{"compound": "PdAu4Sn", "space_group": "C2/m", "system": "+2.25% biaxial strain in the (010) plane", "method": "optB86b-vdW", "density of states within about 0.2 eV of the Fermi level [states/eV per atom]": 0.355}
{"compound": "AgBGeO4", "space_group": "I-4", "method": "AFQMC", "cohesive energy [eV/atom]": 5.118}
{"compound": "1T-stannic sulfide", "method": "vdW-DF3-opt1", "volume [Å³/atom]": 22.7}
{"compound": "rhombohedral RbErTe2", "space_group": "R-3m, No. 166", "method": "MACE-MPA-0 (machine-learned potential)", "lowest optical phonon at the zone centre (negative if imaginary) [cm⁻¹]": 54.61}
{"compound": "rhombohedral FrBiF6", "space_group": "R-3, No. 148", "method": "SOGGA", "computed smallest direct gap [eV]": 3.170}
{"compound": "Ca2CdAsSb", "space_group": "Cmc21", "method": "r²SCAN+rVV10", "computed band gap [eV]": 1.07}
{"compound": "AgNiO2", "space_group": "C2/m", "method": "DFT-PBEsol", "remark": "doubtful", "lattice constant c [Å]": 6.304, "mean distance from Ag to its 4 nearest neighbours [Å]": 2.460}
{"compound": "tetragonal WCrN", "space_group": "P4/nmm, No. 129", "method": "OFR2", "formation energy [eV/atom]": -0.27}